First-principles data

| formula | space group | functional | elastic stiffness coefficient c44 [GPa] | ν_H | v_L (polycrystal) [km/s] | polycrystalline transverse sound velocity [km/s] | Debye temperature (elastic) [K] |
|---|---|---|---|---|---|---|---|
| trigonal Hg3SSe2 | P31m, #157 | Stillinger-Weber (force field) | 18.46 | 0.339 | 3.221 | 1.590 | 176.9 |
| AgBiTe2 | R-3m | PET-OMAD-S (machine-learned potential) | 26.50 | 0.339 | 2.974 | 1.468 | 161.3 |
| tetragonal NbZrGe2Sb2 | P4mm, #99 | MACE-MPA-0 (machine-learned potential) | 92.48 | 0.240 | 5.784 | 3.384 | 411.1 |
| tetragonal SnZnHfSc | P4mm, #99 | PET-OMat-S (machine-learned potential) | 38.82 | 0.343 | 3.792 | 1.853 | 227.0 |